## elemental silicon (Si), Al-Au pair (Al_Si–Au_Si), charge 0, spin 1, about C3v symmetry, nucleus: Au with 3 Si at 2.42 Å and 1 Al at 2.56 Å, part of the defect and with the most spin
PBEsol on HSE06 geometries results
remark: the ground state is unsure
Voronoi spin population of the atom: 0.254 electrons

## reaction Ni(iPr-amd)2(g) + Al(C2H5)3(g) → NiAl(s) + HiPr-amd(g) + CH3CHCH2(g) + CH3CCH(g) + CH3CN(g) + 3 C2H4(g) + 3 H2(g) + 1/2 N2(g), HiPr-amd: N,N'-diisopropylacetamidine, iPr-amd: N,N'-diisopropylacetamidinate
optB88-vdW//rev-vdW-DF2 results
remark: this method missed its lab check, putting depositions too far uphill
reaction energy (electronic): 5.03 eV
Gibbs free energy change at 200 °C for gaseous reactants and products each at 1 bar: -2.07 eV
Gibbs free energy change at 300 °C for gaseous reactants and products each at 1 bar: -3.32 eV
Gibbs free energy change at 400 °C for gaseous reactants and products each at 1 bar: -4.57 eV

## gas-phase ion-pair formation e⁻ + LaH(OiPr)2 → LaH(OiPr)⁺ + OiPr⁻ + e⁻
PBE0-D3(BJ)//ωB97X-D3(BJ) results
remark: not checked against measurements
0 K thermochemical threshold energy: 8.11 eV

## the gas-phase ligand exchange IrCl(CO)3 + Al(N(CH3)2)3 → Ir(N(CH3)2)(CO)3 + Al(N(CH3)2)2Cl
collision-limit rate theory on ωB97M-V//ωB97X-D3(BJ) results
remark: not checked against measurements; no saddle was found, and the real rate may be far lower; the pair may be trapped as a complex
log10 of an upper limit on the reaction probability per collision at 100 °C in the high-pressure limit: -2.3
log10 of an upper limit on the reaction probability per collision at 200 °C in the high-pressure limit: -1.7
log10 of an upper limit on the reaction probability per collision at 300 °C in the high-pressure limit: -1.4
log10 of an upper limit on the reaction probability per collision at 400 °C in the high-pressure limit: -1.1

## Si2H6* dissociation to SiH3SiH2* and H* on the Co/Si-terminated CoSi(100) surface at a preadsorbed CO coverage of 3.4 nm⁻², surface cell area 1.17 nm²
rev-vdW-DF2 results
remark: not checked against measurements; it may split as it lands
ΔE_rxn (species adsorbed separately): -0.56 eV

## Mo(110) (clean surface), Cl atom (in Cl3Ta; bonded to Ta, and to 2 Mo of the surface) of reacted TaCl5 (split into Cl3Ta (on Mo) and 2 × Cl (on Mo)), coverage = 0.89/nm2
r2SCAN ΔSCF on r2SCAN+rVV10 geometries results
remark: not checked against measurements; other products may be lower
ΔEB(Cl 2p3/2) + Φ(adsorbate-free surface), relative to the average over 5 Cl bonded to Ta in gaseous TaCl5: -1.83 eV
initial-state part of the Cl 2p3/2 shift (relative to Cl bonded to Ta in gaseous TaCl5, a mean over 5 such atoms, after adding the adsorbate-free surface's work function): 0.77 eV
final-state (screening) part of the Cl 2p3/2 shift (relative to Cl bonded to Ta in gaseous TaCl5, a mean over 5 such atoms, after adding the adsorbate-free surface's work function): -2.60 eV

## reaction AlH(N(CH3)2)* → Al(N(CH3)2)* + H* on Al/Cu-terminated η2-CuAl(001) (axes b < c < a)
r2SCAN+rVV10//rev-vdW-DF2 results
remark: the same calculation in rev-vdW-DF2 missed its lab check
forward activation barrier from the adsorbed reactant: 0.82 eV

## clean (0001) surface of hexagonal La2O3, surface O atom (bonded to H and 3 La; 0.5 Å above the adsorbate-free surface's top heavy atom) beside reacted HF (split into F (on La) and H (on O)), coverage = 0.83/nm2
r2SCAN on r2SCAN+rVV10 geometries results
remark: other products may be lower
O Bader charge (ground state): -1.38 e

## (10-14) MnCl2 surface, reaction Mn(SCH3)2* → Mn vacancy + Mn(SCH3)2(g) at a top Mn atom (originally bonded to 5 Cl), 1.58 nm² surface cell
HSE06-D3(BJ)//r2SCAN+rVV10 results
remark: not checked against measurements
E_des of the etch product: 3.83 eV

## (0001) face of 4H-SiC with each surface silicon capped by a single OH group, band of the bend of OH bonded to Hf and Si (2 modes per cell) at the reacting site after the step O-H* + HfCl4 → O-HfCl3* + HCl, cell area 1.0 nm²
DFT-PBEsol results
remark: not checked against measurements; an idealized termination; the product may have lower forms; rough, from few k-points
sum of the two in-plane components of the infrared intensity per cell: 600 km/mol

## nickel disilicide (NiSi2) [Fm-3m, no. 225], one added atom of cobalt, on a Ni site, having kicked out the Ni atom
DFT-r2SCAN results
Co Bader charge: -1.03 e
local magnetic moment on Co: 0 μ_B
relaxation volume: 2.9 Å^3
nearest Co–Si separation: 2.26 Å

## hydroxylated m-ZrO2(-111) slab with 4.5 bridge-bonded OH per nm² of surface, C atom (bonded to H and 2 C; one of 3 alike) of intact adsorbed ZrCp(NMe2)3, coverage = 0.75/nm2
HSE06 ΔSCF on r2SCAN+rVV10 geometries results
remark: its lab check passed, but had no case like this; partly dissociated, with a bond stretched by over 18%; a bond of the surface opens
C 1s BE (vs. E_vac of the adsorbate-free surface, one-point calibration to experiment): 288.27 eV

## single Sb adatom at a close-packed step of fcc Co(100)
transition-state theory on RPBE results
remark: the same calculation in r2SCAN+rVV10 missed its lab check on barriers; the prefactor is assumed, and may be tenfold off
rate constant k(25 °C) per path for descent of the step by the exchange mechanism: 0.00072 s⁻¹
rate constant k(100 °C) per path for descent of the step by the exchange mechanism: 0.93 s⁻¹
rate constant k(250 °C) per path for descent of the step by the exchange mechanism: 3300 s⁻¹
rate constant k(400 °C) per path for descent of the step by the exchange mechanism: 300000 s⁻¹

## amorphous multicomponent oxide with In, Ga and Zn cations in a mole ratio of 5:1:6, Zn atom (bonded to 4 O; 3.79 Å from the defect) at an O vacancy with one H 2.5 Å away (charge -1; as H on metal; the missing O was bonded to 3 In; the metals nearest to the vacant site are In at 1.9 Å, In at 2.2 Å, In at 2.4 Å, In at 2.5 Å and Ga at 3.6 Å)
DFT-r2SCAN results
remark: such values missed their lab check; a learned potential made the glass; it may ionize in a larger cell; metals trap two of the electrons, and in HSE06 such forms are almost never as stable as charge +1; includes a lasting rearrangement of the glass
⁶⁷Zn quadrupolar coupling constant C_Q: -14.0 MHz
EFG asymmetry parameter η: 0.65

## bare WC(0001), ending in W, ordered monolayer of the amine C12H27N (R-NH2 → RNH2*, R = dodecyl)
BEEF-vdW on rev-vdW-DF2 geometries results
remark: not checked against measurements; a small difference, which magnifies errors
reaction energy per additional molecule as coverage goes from 3.90 to 4.55 nm⁻² (negative if favourable): -1.8 eV
reaction energy per additional molecule as coverage goes from 4.55 to 5.47 nm⁻² (negative if favourable): 0.5 eV

## Al3Ru2 [I4/mmm, no. 139], neutral Ru vacancy defect
RPBE on r2SCAN geometries results
remark: not checked against measurements
E_form vs. elemental bulk Ru: 2.33 eV